Calculated properties

Task: estimate the r²SCAN+D3(BJ) result for Ta2VIr3Rh3Zn3 (Imm2).
Answer: formation energy per atom -0.61 eV atom⁻¹

Task: estimate the LDA result for CsRbSF6 (P3m1) (remark: doubtful: it includes the strain energy of another functional's geometry).
Answer: formation energy per atom -2.36 eV atom⁻¹

Task: estimate the PBEsol result for InGaTe2 (Pmn2_1).
Answer: formation energy per atom -0.23 eV atom⁻¹

Q: What does r2SCAN give for IrCu2 (Immm)?
A: The formation energy per atom is 0.16 eV atom⁻¹.